| Crystal | Space group | Method | Result |
|---|---|---|---|
| Sr2EuTaO6 | #148 | r2SCAN | Eu atomic magnetic moment μ(Eu) 5.92 μB |
| D03 Fe3Ni | - | r2SCAN | Ni atomic magnetic moment μ(Ni) 1.06 μB |
| RbIn2MoF8 | #12 | r2SCAN+U | Mo atomic magnetic moment μ(Mo) 1.73 μB |
| Cu2F3 | #15 | r2SCAN | Cu atomic magnetic moment μ(Cu) 0.42 μB |
| C38H24Co2N6O10 | P-1 | r2SCAN+rVV10 | Co atomic magnetic moment μ(Co) 2.50 μB |
| Na3Cr2SbS6 | #12 | r2SCAN | Cr atomic magnetic moment μ(Cr) 2.82 μB |
| C12H12Eu2O16 | #2 | r2SCAN+rVV10 | Eu atomic magnetic moment μ(Eu) 5.98 μB |
| RbMo(SO4)2 | #147 | r2SCAN+U | Mo atomic magnetic moment μ(Mo) 1.80 μB |